First-principles data

When CCsFHgO₃ (space group No. 174) (wavelength: 1064) is calculated with crystal optics for second-harmonic generation (r2SCAN's bands, shifted to HSE06's gap), the birefringence (λ = 1064 nm) is 0.113 and the shortest phase-matched second-harmonic wavelength is 360 nm.